Calculated properties

amorphous SiO2 on amorphous InGaZnO4, Si atom (bonded to 4 O at 1.58 to 1.68 Å; 3.3 Å from the defect's centre; 0.3 Å into the amorphous SiO2 from the interface) at an O vacancy (charge +2; 3.2 Å into the amorphous SiO2 from the interface) in a stack | r2SCAN ΔSCF on HSE06 geometries (remark: atoms' shifts narrowly missed their lab check; one small model of the interface; includes a wider rearrangement of the stack; atoms move off their sites; the frozen core made Si's shifts 12% too large in test molecules) | defect-induced shift in the Si 2p binding energy of the same atom: 0.86 eV
individual F atom on an uncovered RuO₂(110) substrate | transition-state theory on RPBE with rev-vdW-DF2's prefactor (remark: the same calculation in r2SCAN+rVV10 missed its lab check on barriers; the slab's magnetism may be an artefact) | Γ_hop per path in the easiest direction at 25 °C: 2.9e-05 s⁻¹ | Γ_hop per path in the easiest direction at 100 °C: 0.083 s⁻¹ | Γ_hop per path in the easiest direction at 250 °C: 730 s⁻¹ | Γ_hop per path in the easiest direction at 400 °C: 110000 s⁻¹
Si₄O₅N₂ in non-crystalline form, reaction Si-O + HBr → Si-Br + H-O of one molecule with one Si-O bond, pre-reactive complex, one typical scissile bond (1.61 Å), attack at Si bearing 3 O and 1 N, leaving-group O attached to 2 Si, angle at O of 149° | r2SCAN+rVV10 (remark: a learned potential made the glass) | distance of the departing oxygen atom from the attacked silicon atom: 1.61 Å | interatomic distance from the attacked Si center to the Br of the reacting molecule: 3.19 Å | internuclear distance r from the transferred H to the Br of the attacking molecule: 1.42 Å | distance d(O–H) between the leaving and transferred atoms: 2.28 Å
c-In₂O₃, Nᵢ defect, overall spin moment 1 μB when the defect charge is +4, 0 μB when it is +3, metastable arrangement when it is +3 | HSE06 + one-dimensional multiphonon theory (remark: the same atoms are lower as another defect; from an extrapolated curve; near or past the s-wave limit, so it only shows fast capture; such values missed their lab check badly, and real capture can be far faster) | direct multiphonon-emission cross section for conduction-band electron capture at room temperature, q = +4: 2.1e-13 cm² | direct multiphonon-emission cross section for conduction-band electron capture at 150 K, q = +4: 2.7e-13 cm² | direct multiphonon-emission cross section for conduction-band electron capture at 450 K, q = +4: 1.8e-13 cm² | electron capture coefficient Cn at room temperature by direct multiphonon capture, initial charge state +4: 5.3e-06 cm³/s | activation energy of the electron capture cross-section near 300 K, charge state +4: -0.01 eV
amorphous phase of In-Ga-Zn-O with 5:1:3 cation stoichiometry, O atom (bonded to 3 In and 1 Zn; 3.10 Å from the defect) at an O vacancy holding one H (charge +1; as H on metal; the missing O was bonded to 3 In and 1 Zn; nearest metals Zn at 1.9 Å, In at 2.1 Å, In at 2.2 Å, In at 2.8 Å and Zn at 3.0 Å) | r2SCAN (remark: not checked against measurements; a learned potential made the glass; without the cell's charged background, about 0.2 eV higher per unit of positive charge; with the core hole its sign may differ) | initial-state O 1s binding energy relative to the average for oxygen in the defect-free film: 0.07 eV | initial-state O 1s core-level binding energy shift relative to the same atom in the defect-free structure: 0.05 eV
HfZrO₄ in Pc, Ta(Hf) defect, ferroelectric orthorhombic phase with alternating (001) planes of Hf and Zr, q = -2, S = 1/2, near-C1 symmetry | PBEsol on HSE06 geometries (remark: this charge is never the stable one) | net unpaired spin on all hafnium atoms combined: 0.12 electrons | net unpaired spin on all oxygen atoms combined: 0.28 electrons | net unpaired spin on all tantalum atoms combined: 0.49 electrons | net unpaired spin on all zirconium atoms combined: 0.10 electrons
Ir_Mo defect 2.4 Å beneath the Si-terminated hexagonal MoSi₂(10-11) surface | r2SCAN+rVV10 on rescaled rev-vdW-DF2 geometries (remark: the same calculation in rev-vdW-DF2 missed its lab check on pure metals) | reaction energy ΔE for host + Ir(s) → Ir-substituted host + Mo(s): -0.10 eV | segregation energy relative to the equivalent site 4.6 Å below the surface (negative if this site is favored): -0.71 eV
pristine (0001) facet of Co, ordered monolayer of the sulfonic acid C6H6O3S (R-SO3H → RSO3* + ½ H2, R = phenyl), 3.17 molecules/nm², 1 per cell | optB88-vdW on rev-vdW-DF2 geometries (remark: this kind of calculation missed its lab check; such changes were mostly too negative; noisy by about 0.05 eV) | ΔWF upon coating: -0.54 eV
bare Cu2O(111), Hf atom (in C13H17HfO; bonded to O and 10 C, and to O of the surface) of reacted Hf(MeCp)2Me(OMe) (split into C13H17HfO (on O) and CH3 (on Cu)), coverage 0.81 per nm² | r2SCAN+rVV10 (remark: another termination may be more stable; the surface is metastable, as it has a lower form; includes a rearrangement of the slab; other products may be lower) | r(Hf-O): 1.94 Å | shortest Hf–C bond: 2.50 Å | longest Hf–C bond length: 2.58 Å | interatomic distance of the Hf-O bond (adsorbate to substrate): 2.09 Å | height relative to the topmost heavy atom of the surface before adsorption: 2.2 Å
Ca located at the Σ7 (321)[-111] symmetrical tilt grain boundary in body-centred cubic Mo, Mo-site substitution at the site of greatest compression, GB area per solute 0.93 nm² | r2SCAN (remark: this method missed its lab check) | solute segregation energy, referenced to a substitutional site in bulk Mo (negative values favour segregation): -0.05 eV
amorphous In-Ga-Zn oxide (In:Ga:Zn = 1:4:1), O atom (bonded to 3 Ga; 2.90 Å from the defect) at an O vacancy holding one H (charge +1; as H on metal; the missing O was bonded to 1 In, 1 Ga and 1 Zn; nearest metals Ga at 2.1 Å, Zn at 2.1 Å, In at 2.7 Å, Ga at 2.7 Å and Zn at 3.1 Å) | LAK on r2SCAN geometries (remark: such values missed their lab check; a learned potential made the glass; the sign means little, as η is near 1) | ¹⁷O QCC (C_Q): 3.81 MHz
hydroxylated monoclinic HfO2(-111), with 2.3 terminal OH and 2.3 bridging OH per nm², band of the symmetric C-H stretch of CH3 bonded to In (2 modes per cell) at the reacting site after the step O-H* + InMe3 → O-InMe2* + CH4, 1.3 nm² cell | PBEsol (remark: not checked against measurements; another conformer than in r2SCAN+rVV10; noisy force constants; the product may have lower forms) | integrated IR absorption intensity per cell, polarised along the surface normal: 5.6 km/mol
quartz-type GeO₂, Hf(Ge)-N(O) pair, charge-state-specific ground-state geometry | DD-r2SCAN (remark: the pair may not be bound; the supercell may bias an open shell's anisotropy; not checked against measurements) | minimum principal component of the elastic dipole tensor for q = 0 (positive = expansive): 1.6 eV | P2 (q = 0), elastic dipole tensor eigenvalue with P1 ≤ P2 ≤ P3 (positive for expansion): 4.2 eV | highest principal component of the elastic dipole tensor, P_max (charge state 0, positive for expansion of the host): 8.1 eV
tausonite (SrTiO₃), Pd(Sr) defect | DD-RSH-CAM (remark: less sure for a partly filled d or f shell; a charge may not be stable) | ε(+2/+1) − Ev: 1.30 eV | Ec − ε(+2/+1): 2.97 eV | ε(+1/0) − Ev: 1.39 eV | Ec − ε(+1/0): 2.88 eV
a-InZnO (In:Zn = 1:2), O atom (bonded to 2 In and 2 Zn; 3.47 Å from the defect) at an O vacancy (charge 0; the missing O was bonded to 5 Zn; nearest metals Zn at 1.7 Å, Zn at 1.8 Å, Zn at 2.0 Å, Zn at 2.1 Å and Zn at 2.5 Å) | r2SCAN (remark: such values missed their lab check; a learned potential made the glass; it may ionize in a larger cell) | ¹⁷O QCC (C_Q): -3.54 MHz | asymmetry parameter of the nuclear quadrupole interaction: 0.33
freestanding MoSi₂N₄ monolayer with one inner N atom replaced by C | dielectric-dependent range-separated hybrid r2SCAN (remark: a shallow level, mostly set by the cell's size; depends on the cell's size; such values missed their lab check) | ε(0/-1) − Ev: 0.81 eV | Ec − ε(0/-1): 2.04 eV | vacuum-referenced (0/-1) charge transition level: -5.22 eV
2×1 reconstructed Si₀.₅Ge₀.₅(100) surface, each dimer atom bearing one H, with F substituted for H at a density of 4.9 per square nanometre, recoil ejection of Ge from the surface, kick along the outward normal to the Ge atom, which has 2 Ge-Si and 1 Ge-Ge bonds to the surface and lies 2.62 Å below the highest atom, 1.22 nm² cell at 0 K | r2SCAN | average Ge-Si bond length to the surface before the kick: 2.47 Å | length of its Ge-Ge bond to the surface (before the kick): 2.51 Å
gas-phase ion-pair formation e⁻ + Pd(OH)(dmap) → Pd(OH)⁻ + dmap⁺ (rearranged) + e⁻, dmap: 1-dimethylamino-2-propoxo | r2SCAN-D4//ωB97X-D3(BJ) (remark: not checked against measurements) | thermochemical reaction threshold ΔE(0 K): 6.36 eV
dissociation of adsorbed CHCHCCHCH₂CHC into adsorbed CCHCH₂CHCCHC and H on Pt(111) | harmonic transition-state theory on rev-vdW-DF2 (remark: this method missed its lab check on barriers) | log10 k_fwd (s⁻¹) at 200 °C: 5.3 | log10 k_fwd (s⁻¹) at 300 °C: 6.7 | log10 k_fwd (s⁻¹) at 400 °C: 7.7 | log10 of the reverse rate constant in s⁻¹ at 300 °C, per site at unit coverages: 7.3
amorphous phase of In-Ga-Zn-O with 1:2:1 cation stoichiometry, In atom (bonded to 5 O; to 6 O without the defect; 2.31 Å from the defect) at an O vacancy holding one H (charge +1; as H on metal; the missing O was bonded to 2 In and 1 Ga; nearest metals Ga at 1.9 Å, In at 2.3 Å, In at 2.3 Å, Zn at 3.0 Å and In at 3.7 Å) | r2SCAN (remark: such values missed their lab check, which had only other elements; a learned potential made the glass) | C_Q(¹¹⁵In): 88 MHz | asymmetry parameter of the nuclear quadrupole interaction: 0.32
α-Bi₂Te₃, Znᵢ defect | DD-RSH-CAM + a hydrogenic model with r2SCAN's band mass (remark: a lower state may be missing; spin-orbit coupling matters here, and is left out; this method missed its lab check) | ε(+2/+1) − Ev: 0.70 eV | Ec − ε(+2/+1): 0.00 eV | ε(+1/0) − Ev: 0.70 eV | Ec − ε(+1/0): 0.00 eV
α-cristobalite SiO₂(101) with 4.9 × 10¹⁴ NH₂ cm⁻², etch step (*O)SiF3 + HCl(g) → *OH + SiClF3(g) (HCl breaking the last Si-O back bond; once the site has reacted with 2 HF), 1.63 nm² slab model | HSE06-D3(BJ)//r2SCAN+rVV10 (remark: not checked against measurements; a better way to the gas may need less; the surface is metastable, as it has a lower form) | desorption energy E_des of the volatile product: 0.46 eV
H at the Ag Σ11 (113) symmetric tilt GB with [1-10] tilt axis (fcc), area per solute atom of 0.70 nm² | RPBE (remark: only its sign in r2SCAN was checked against measurements) | ΔW_sep per solute atom (Rice-Wang), solute at the most stable site of either fracture surface, negative for embrittlement: -0.44 eV
threefold-coordinated Si atom bonded to two Si and one O, close to the HfSiO₄/Si(001) interface, 0.6 Å into the Si from interface 2, the lower (001) face of Si against HfSiO4, total charge 0, reaction: Si• + HF → Si-F + H | HSE06 (remark: one path at one site in one model; an end point may not be fully relaxed; not checked against measurements) | ΔE of reaction, isolated reactants to isolated products: -0.01 eV
a-GaZnO (Ga:Zn = 1:2), O atom (of a hydroxyl; neighbours Ga at 1.99 Å (which has 3 O), Zn at 2.01 Å (4 O), Zn at 2.08 Å (4 O); H at 1.033 Å; 1.03 Å from the defect) at interstitial H (charge -1; as a hydroxyl; nearest metals Ga at 2.4 Å, Zn at 2.5 Å, Zn at 2.5 Å, Zn at 2.7 Å and Zn at 2.7 Å) | r2SCAN (remark: such values missed their lab check; a learned potential made the glass; metals trap two of the electrons, and in HSE06 such forms are almost never as stable as charge +1; includes a lasting rearrangement of the glass) | ¹⁷O QCC (C_Q): 2.73 MHz | asymmetry parameter of the nuclear quadrupole interaction: 0.63
HfN in Fm-3m, freestanding nanowire (growth direction [110], diameter 1.28 nm), Hf₁₈N₁₈ per period, 36 atoms in total | r2SCAN | fraction of bulk bonds broken in the ideal cut (bond cutoff 2.7 Å): 17 % | fraction of atoms with CN < CN_bulk in the ideal bulk-truncated structure: 50 %
a-InZnO (In:Zn = 2:1), Zn atom (bonded to 4 O; 3.97 Å from the defect) at an O vacancy holding one H (charge +1; as H on metal; the missing O was bonded to 3 In; nearest metals In at 2.0 Å, In at 2.3 Å, In at 2.4 Å, In at 3.1 Å and In at 3.2 Å) | HSE06 on r2SCAN geometries (remark: such values missed their lab check; a learned potential made the glass; the structure isn't a minimum in HSE06) | zinc-67 quadrupolar coupling C_Q: -12.4 MHz
bare GaAs(110) following fluorine adsorption, 4.4 × 10¹⁴ cm⁻² F added, A = 1.35 nm² per surface cell | r2SCAN+rVV10 (remark: a rebuilt layer, which a real surface needn't reach; from a provisional projection) | average ICOHP of the intact Ga–As back bonds before surface modification (lifted surface Ga bonded to 3 added F): -5.55 eV | ⟨ICOHP⟩ of intact Ga–As back bonds after modification (lifted surface Ga carrying 3 added F): -5.72 eV
cubic Y2O3 in Ia-3, Ge on Y's site next to a vacancy of Y, in its lowest form at each charge | r2SCAN (remark: not checked against measurements) | trace of the relaxation volume tensor for q = -2, EF at the VBM: 4.2 Å³ | V_rel (q = -2, EF = CBM): -4.5 Å³ | minimum dE_f/dε over defect orientations for biaxial tensile strain in the (001) plane, q = -2, EF at the VBM: -113 meV/% | biaxial strain coefficient of the defect formation energy ((001) plane, tensile positive), highest value over all orientations, charge state -2, Fermi energy at the valence-band edge: 17 meV/% | dE_f/dε for uniaxial stress ∥ [110] (ε > 0 in tension, q = -2, EF = E_VBM, min. over orientations): -134 meV/% | max ∂E_form/∂ε for [110] uniaxial stress, tension positive, maximum taken over orientations, charge state q = -2, εF = VBM: 96 meV/%
a 3-atom Re cluster on bare rutile TiO2(110), unreacted with the surface | PBEsol (remark: the same calculation in r2SCAN+rVV10 missed its lab check; depends on the slab's thickness; the flat form isn't level) | total energy difference, heaped or upright configuration minus flat-lying configuration: -0.44 eV
Al vacancy near the interface of pseudomorphic Al₀.₂₅Ga₀.₇₅N on GaN(0001), 6.1 Å into Al₀.₂₅Ga₀.₇₅N from interface 2, N-face GaN (000-1) / Al₀.₂₅Ga₀.₇₅N, 4-fold N coordination | r2SCAN (remark: one site in one model; the same calculation in HSE06 missed its lab check) | thermodynamic charge transition level ε(0/-1) referenced to the GaN valence band maximum: 0.90 eV | thermodynamic charge transition level ε(-1/-2) referenced to the GaN valence band maximum: 1.30 eV | thermodynamic charge transition level ε(-2/-3) referenced to the GaN valence band maximum: 1.61 eV
bare MgO(100), N atom (bonded to 2 C and Hf, and to Mg of the surface; one of 3 alike) of intact adsorbed Hf(NEtMe)4, coverage 0.71 per nm² | r2SCAN on r2SCAN+rVV10 geometries | ground-state Bader charge of N: -1.30 e | Q_Bader of N (final state, incl. core-hole charge): -1.21 e | gain in QTAIM electron population of the adsorbate due to the core hole (exaggerates the charge transfer): 0.14 | range of initial-state N 1s core-level shifts among like atoms (max − min): 0.25 eV